First-principles data

BN (F-43m), O on N's site next to a vacancy of B, charge -2, C3v symmetry by DFT-r2SCAN -> interatomic distance d_O–B from the defect O, averaged over 3 adjacent B atoms 1.520 Å, net integrated spin magnetization 0 Bohr magnetons